Simulation summary

a-InGaZnO<sub>4</sub> model prepared by cooling at 3 K/ps, O atom (bonded to 2 Ga and 1 Zn at 1.86 to 2.00 Å), defect-free, melt-quenched sample 3
functional: LAK on r2SCAN geometries
remark: such values missed their lab check; a learned potential made the glass
quadrupole coupling C_Q of ¹⁷O: 3.03 MHz